First-principles data

## potassium copper sulfide (KCuS) (space group No. 62), chlorine replacing sulfur (ClS)
r2SCAN+rVV10 with HSE06 band edges results
ZPL position for hole capture by a center of charge -1: 1.61 eV
lattice relaxation energy for hole capture by the -1 charge state: 0.59 eV
luminescence band maximum for radiative capture of a hole by the defect with charge -1: 1.02 eV
emission bandwidth at 300 K for hole capture by a center of charge -1: 0.42 eV

## Cr0.75Ti0.25N (space group No. 225), configurationally random alloy
r2SCAN meta-GGA results
mean atomic volume: 9.1 Å3/atom

## scheelite-type O4RbRe, (001) facet, top layer 2 O, then RbRe, from the bulk band edges
HSE06 hybrid DFT results
E_vac − E_CBM: 2.86 eV

## Al2SiTe (space group I-42d), (101) surface, ending in half a plane of Al over Te
r2SCAN+rVV10 results
γ_surf: 0.93 J m⁻²

## BaSi2O4(OH)2·2H2O (space group P21/c), (100) surface, ending in H (out of OH) over half a plane of O2H2, H, O (out of OH) and O
r2SCAN meta-GGA results
perpendicular relaxation of the outermost hydrogen atoms away from the slab's central plane: -1.05 Å

## CaB2O(OH)6·2H2O (space group P-1), (011) surface, ending in H over H, from the bulk band edges
HSE06 hybrid DFT results
E_vac − E_CBM: 0.06 eV

## In2SeTe2 (space group No. 9), vacancy on the tellurium sublattice (VTe), Wyckoff site 4a, (x, y, z) = (0.15, 0.28, 0.9), atomic chemical potentials minimizing the defect formation energy
r2SCAN+rVV10 with HSE06 band edges results
remark: further charges may be stable
E_f(q = +2, EF = E_VBM): 1.16 eV
E_f(q = 0, EF = E_VBM): 1.83 eV
E_f(q = -1, EF = E_VBM): 2.98 eV
E_f(q = -2, EF = E_VBM): 4.14 eV
E_f(q = -3, EF = E_VBM): 6.41 eV

## 2H-S2W, molybdenum-chlorine pair (MoW–ClS)
HSE06 hybrid DFT results
binding energy Eb (energy cost of separating the pair) for p-type limit, EF = Ev: 0.06 eV
binding energy Eb (energy cost of separating the pair) for EF = Ev + Eg/2: 0.06 eV
binding energy Eb (energy cost of separating the pair) for n-type limit, EF = Ec: 0.35 eV
binding energy Eb (energy cost of separating the pair) for neutral pair from neutral constituents: 0.35 eV

## AsCdPSi (space group No. 24), niobium replacing silicon (NbSi)
HSE06 hybrid DFT results
(+/0) thermodynamic transition level above the valence band edge: 0.60 eV
(+/0) thermodynamic transition level below the conduction band edge: 1.24 eV
(0/-) thermodynamic transition level above the valence band edge: 1.44 eV
(0/-) thermodynamic transition level below the conduction band edge: 0.41 eV

## KSb2Se4 (space group No. 2), (001) facet, top layer Sb, then Se, from the bulk band edges
HSE06 hybrid DFT results
E_vac − E_VBM: 4.93 eV

## strontium hafnium oxide (Sr3Hf2O7) (space group No. 68), (110) facet, top layer O (out of SrO2), then SrO (out of SrO2) and HfO
r2SCAN meta-GGA results
γ_surf: 1.36 J m⁻²

## LiNb0.625Ta0.375O3 (space group No. 161), configurationally random alloy
r2SCAN meta-GGA results
mean separation between nearest-neighbor niobium and oxygen atoms: 2.00 Å
mean separation between nearest-neighbor tantalum and oxygen atoms: 2.00 Å

## indium gallium zinc oxide (InGaZnO4) (space group No. 10), fluorine-nitrogen pair (F_i–N_O), alloy with ordered site occupancy
r2SCAN meta-GGA results
remark: N_O–F_i(0) can rearrange into a lower defect; the host may rearrange around N_O–F_i(0); N_O–F_i can rearrange into a lower defect
(0/-) thermodynamic transition level above the valence band edge: 1.11 eV

## Ag2CdGeSe2Te2 (space group No. 5), interstitial hydrogen atom (H_i)
HSE06 hybrid DFT results
(+/0) thermodynamic transition level above the valence band edge: 0.79 eV
(+/0) thermodynamic transition level below the conduction band edge: 0.01 eV

## CoNb2O21P6 (space group No. 14), (010) facet, top layer O, then O, a half layer of O and O, from the bulk band edges
r2SCAN+U results
E_vac − E_CBM: 6.72 eV

## brannerite-type O6V2Zn (space group No. 12), lithium replacing zinc (Li_Zn)
DD-RSH-CAM results
(3+/-) thermodynamic transition level above the valence band edge: 2.14 eV
(3+/-) thermodynamic transition level below the conduction band edge: 3.07 eV